SrCo2Ga2 (space group P4/nmm), (100) surface, 6.2 Å film; DFT (PBEsol); surface energy: 1.24 J/m2
PdAg5(0 1 0) surface (space group Cmmm, No. 65), d_slab = 12.0 Å; HSE12; calculated band gap: 0.00 eV
LiMgLa2Rh2Si4 (space group C222); r2SCAN+SOC; energy of formation: -0.77 eV/atom
TiNb6Ga (space group Amm2, No. 38), Ti-site Mo, substituted fraction x = 1/4; hybrid DFT (HSE06); substitution energy: 0.11 eV
famatinite-type Cu3SbSe4, Cu-site Mn (site 2 of 2), substituted fraction x = 1/12; DFT (r2SCAN); lattice constant a: 5.698 Å; lattice constant c: 11.34 Å; mean distance from the doped site to its 4 nearest neighbours: 2.520 Å; change in volume per atom: 1.697 %
Pd3Au8 (space group C2/m), Hg substituting for Au (site 3 of 4), 1 in 24; DFT (r2SCAN); lattice constant a: 9.062 Å; lattice constant b: 4.104 Å; lattice constant c: 10.29 Å; mean distance from the doped site to its 12 nearest neighbours: 2.888 Å; change in volume per atom: 0.492 %
lithium hydrogen selenide (LiHSe) (space group Cc, No. 9), Se-site S, substituted fraction x = 1/24; r2SCAN+rVV10; calculated widest gap near the Fermi level: 3.214 eV; calculated gap between filled and empty levels: 3.214 eV
Ge11Si (space group Pm, No. 6), neutral Ge vacancy defect (site 3 of 11), supercell of 48 atoms, under silicon-rich conditions; DFT-LDA (remark: doubtful: it includes the strain energy of another functional's geometry); defect formation energy: 2.80 eV
Cu3Sn (space group P63/mmc), Ge substituting for Cu, 1 in 18; DFT-LDA; density of states within about 0.4 eV of the Fermi level: 0.268 states/eV per atom
Y5Cu4Al (space group P4/mmm), (101) surface, 10.1 Å film; optB88-vdW (remark: doubtful: it includes the strain energy of another functional's geometry); surface energy: 1.52 J/m2
Mg4RhCu(1 0 0) surface (space group I422, No. 97), d_slab = 9.5 Å; DFT (PBEsol); surface energy: 1.37 J/m2
TiFeIrGa (space group F-43m, No. 216); hybrid DFT (HSE06); calculated smallest direct gap: 1.364 eV
GaAl2P3 (space group P31m), (10-10) surface, 11.6 Å film; HSEsol; electron affinity: 3.78 eV
BaMg2AgZn (space group I4mm), Au substituting for Ag, 1 in 9; DFT (r2SCAN); lattice constant a: 4.604 Å; lattice constant c: 12.36 Å; mean distance from the doped site to its 5 nearest neighbours: 2.799 Å; change in volume per atom: -0.350 %
Pb2SSe (space group Pmn21), (100) surface, 8.6 Å film; DFT (r2SCAN); ionization energy: 4.70 eV
Ti2WGe2(1 0 0) surface (space group P4/mbm, No. 127), d_slab = 13.2 Å; DFT (PBEsol); density of states within about 0.2 eV of the Fermi level: 0.642 states/eV per atom